BiCuSeO (P4/nmm), at p = 5 GPa by r²SCAN -> lowest zone-center optical phonon frequency (negative if imaginary) 46.57 cm⁻¹
Hg5Se2Te3 (R3m), (001)-plane biaxial strain: +2% by Stillinger-Weber (force field) -> lowest zone-center optical phonon frequency (negative if imaginary) 22.40 cm⁻¹